Calculated properties

[HSEsol] Nb4Co4Si3Ge [P-43m] (remark: doubtful: it includes the strain energy of another functional's geometry): NbCoGe–NbCoSi mixing energy (F-43m endmembers as reference) = 0.481 meV atom⁻¹
[OFR2] Nb2Co2SiGe [P-4m2]: NbCoGe–NbCoSi mixing energy (F-43m endmembers as reference) = 0.311 meV atom⁻¹